fluorinated monoclinic HfO2(-111), with 18.3 F per nm², surface F atom (bonded to Hf; 0.5 Å below the adsorbate-free surface's top heavy atom) beside intact adsorbed XeF2, coverage 0.76 per nm²; r2SCAN on r2SCAN+rVV10 geometries (remark: the surface is metastable, as it has a lower form; a bond of the surface opens); Bader charge of F (ground state) -0.68 e; Bader charge of F (with the core hole, counting its charge) 0.05 e
hexagonal germanium oxide, V_Ge–P_Ge center, charge -1, C1 symmetry, local vibrational mode: the 4th highest of 6 found about its light atoms, in a phonon gap; DFT-r2SCAN (remark: its lab check passed, but had no case like this; further local modes may be missing; may lie within the host's longitudinal optical band); harmonic wavenumber 646 cm-1
O out-diffusion at the Ru/Si-terminated (110) face of RuSi with the CsCl structure, the most weakly bound atom of an adsorbed layer of 5.5 O atoms/nm² (4 per cell), with the others left on the surface, from its most stable site 2.15 to 4.3 Å deep to that on the surface; rev-vdW-DF2 (remark: not checked against measurements; the layer reconstructs the surface, and other reconstructions may be lower; not the effective barrier, as the route passes a lower minimum that would trap the atom); energy of the saddle point relative to the starting site (without zero-point energy) 0.39 eV
tantalum monocarbide in Fm-3m, unsupported (100) film with a thickness of 1.79 nm, made, conduction along [011] at 300 K, 8 atomic planes thick; PBEsol + non-self-consistent spin-orbit coupling on rescaled r2SCAN geometries (remark: not checked against measurements); ballistic conductance per width (Fermi level shifted by -0.2 eV) 21.1 G₀/nm; ballistic conductance per width (Fermi level shifted by -0.1 eV) 21.9 G₀/nm; ballistic conductance per width (Fermi level shifted by +0.1 eV) 24.0 G₀/nm; ballistic conductance per width (Fermi level shifted by +0.2 eV) 25.2 G₀/nm
Zn adatom on W(100); transition-state theory on PBEsol with r2SCAN+rVV10's prefactor (remark: the same calculation in r2SCAN+rVV10 missed its lab check on barriers); rate per path of hopping in the second easiest direction (25 °C) 0.0016 s⁻¹; rate per path of hopping in the second easiest direction (100 °C) 2.2 s⁻¹; rate per path of hopping in the second easiest direction (250 °C) 8500 s⁻¹; rate per path of hopping in the second easiest direction (400 °C) 840000 s⁻¹
am-Ga2O3, O atom (neighbours Ga at 1.79 Å (which has 4 O), Ga at 1.87 Å (5 O), Ga at 2.02 Å (4 O); 2.72 Å from the defect) at an O vacancy holding one H (charge 0; as H on metal; the missing O was bonded to 3 Ga; nearest metals Ga at 1.5 Å, Ga at 1.7 Å, Ga at 2.7 Å, Ga at 2.8 Å and Ga at 3.4 Å); HSE06 on r2SCAN geometries (remark: a learned potential made the glass; this form is never the stable one in HSE06); net s spin on the atom (in its PAW sphere) 0.006 electrons; net p spin on the atom (in its PAW sphere) 0.045 electrons
SF6 on the bare (110) surface of rutile SnO2, adsorbed without dissociation, 0.78/nm²; ωB97M-V//r2SCAN+rVV10 (remark: not checked against measurements; depends on the slab's thickness); adsorption energy (negative if bound) -0.55 eV
aqueous cleavage of the Si-O bond of Si(C(CH3)3)(CH3)2-OSiH3 (a cluster model of a silylated oxide or low-k film) by HF with H3O⁺, 3 extra explicit H2O, [preassociated etchant] = 1 M, direct route, no adduct; ωB97M-V/SMD//B3LYP-D4 (remark: this method missed its lab check); electronic energy of the reactant complex relative to the separated reactants -36.9 kJ/mol; electronic energy of the transition state relative to the separated reactants (Si-F forms, Si-O breaks and 3 H transfers) 32.7 kJ/mol; electronic energy of the product complex relative to the separated reactants -51.0 kJ/mol
hydroxylated α-Al2O3(0001) (15.3 bridging OH/nm²), O atom (in C4H10AlO4; bonded to O and C) of the adsorbed product of the step O-AlMe(OiPr)* + O3 → O-AlMe(OCMe2-OOOH)* (earlier: AlMe2(OiPr) monomer binds at O-H and loses Me as CH4), at a coverage of 0.73/nm²; r2SCAN on r2SCAN+rVV10 geometries (remark: the product may have lower forms); Bader charge of O (ground state) -0.53 e
diamond cubic elemental silicon, S_Si–Au_Si center, N↑ − N↓ equivalent to 2 μB at q = +1 and 1 μB at q = 0; DFT-HSE06 (remark: the spin is unsure; from an extrapolated curve; such barriers missed their lab check, and real ones can be far lower); classical capture barrier from the configuration-coordinate curves (electron capture at charge +1) 0.43 eV; classical capture barrier from the configuration-coordinate curves (hole capture at charge 0) 0.19 eV
oxygen vacancy with incorporated nitrogen near the interface between amorphous SiO2 and the amorphous InGaZnO4 beneath it, 6.3 Å into the a-InGaZnO4 from interface 2; DFT-r2SCAN (remark: one site in one model; the glass itself may hold the carrier; includes a wider rearrangement of the stack; an unsure charge correction; the same calculation in HSE06 missed its lab check); transition level above valence band of amorphous InGaZnO4 (+3/+2) 1.26 eV
the reaction CH3CCHCCH2* → CH3CCHCCH* + H* on Al-terminated NiAl(100); rev-vdW-DF2; C-H distance in the transition state (breaking bond) 1.78 Å; magnitude of the transition state's imaginary frequency (rigid slab) 869 cm-1; net Bader charge on the adsorbate in the transition state -3.21 e; zero-point correction to the forward barrier -0.19 eV
cobalt disilicide in Fm-3m, fluorite phase, (110)[1-10] shear deformation with the remaining strain components free to relax; DFT-r2SCAN (remark: past the first instability in r2SCAN); strain normal to the plane (at 21% shear strain) 2.0 %; strain normal to the plane (at 24.5% shear strain) 2.5 %; strain normal to the plane (at 28% shear strain) 3.0 %; strain normal to the plane (at 31.5% shear strain) 3.6 %; strain normal to the plane (at 35% shear strain) 4.4 %; strain normal to the plane (at 38.5% shear strain) 5.2 %
wurtzite aluminium nitride, Co_Al, N↑ − N↓ equivalent to 4 μB at q = 0 and 3 μB at q = -1; DD-r2SCAN (remark: such values missed their lab check); emission width at 0 K (electron capture at charge 0) 0.59 eV; emission width at 0 K (hole capture at charge -1) 0.58 eV
Mo(110) with one threefold-site O atom per two top-layer Mo atoms (2×1 periodicity), C atom (bonded to H, 2 C and Zr; one of 5 alike) of intact adsorbed ZrCp(NMe2)3, at a coverage of 0.89/nm²; RPBE ΔSCF on r2SCAN+rVV10 geometries (remark: not checked against measurements; at best metastable, as a reacted form is lower; a charge-transfer final state, so the main line may lie higher); core-level C 1s binding-energy shift (relative to C bonded to H, 2 C and Zr in gaseous ZrCp(NMe2)3, after adding the adsorbate-free surface's work function) 0.01 eV
In-Zn-O in the amorphous phase (In:Zn at. ratio 1:2), O atom (neighbours Zn at 1.91 Å (which has 4 O), Zn at 1.92 Å (4 O), Zn at 1.92 Å (4 O), Zn at 2.10 Å (4 O); 2.66 Å from the defect) at an O vacancy with one H 2.9 Å away (charge -1; as H on metal; the missing O was bonded to 4 Zn; the metals nearest to the vacant site are Zn at 1.5 Å, Zn at 1.6 Å, Zn at 1.8 Å, Zn at 2.3 Å and Zn at 3.2 Å); DFT-r2SCAN (remark: such values missed their lab check; a learned potential made the glass; it may ionize in a larger cell; metals trap two of the electrons, and in HSE06 such forms are almost never as stable as charge +1; the sign means little, as η is near 1); quadrupole coupling C_Q of ¹⁷O 2.07 MHz; field-gradient asymmetry η 0.89